DFT results

Task: estimate the harmonic transition-state theory on RPBE//rev-vdW-DF2 result for the reaction Rh(Me-amd)(CO)2* → Rh(Me-amd)(CO)* + CO* on Si-terminated MnP-type RhSi(011) (axes b < a < c) (Me-amd: N,N'-dimethylacetamidinate) (remark: the saddle has no imaginary mode on a rigid slab).
Answer: 200 °C forward rate constant, log10(k/s⁻¹) 4.8, 300 °C forward rate constant, log10(k/s⁻¹) 6.2, 400 °C forward rate constant, log10(k/s⁻¹) 7.2, common logarithm of the rate constant of the back reaction in s⁻¹ per site, at 300 °C and unit coverages 4.9 and log10 of the reactive sticking coefficient at 300 °C -0.4

Task: estimate the ωB97M-V/C-PCM//B3LYP-D4 result for HF₂⁻ attack on an YCl₂(H₂O)-OY(OH)₂(H₂O) cluster representing Y₂O₃ with Y–O bond rupture in aqueous medium (3 further explicit waters, etchant at 1 mol/L, a path on which the metal first binds the new group) (remark: this method missed its lab check; includes the metal's uptake of water; the metal may hold too few waters; forms with a further bridge, which can be much lower, were left out).
Answer: free-energy change from the separated reactants to the third intermediate at 25 °C (scissile bond intact, incoming non-water group coordinated to the metal) -199.4 kJ mol⁻¹, TS4 Gibbs energy ΔG referenced to the separate reactants at 25 °C (Y–O bond rupture) -189.2 kJ mol⁻¹ and G_rel of the product complex (25 °C, reference: infinitely separated reactants) -183.4 kJ mol⁻¹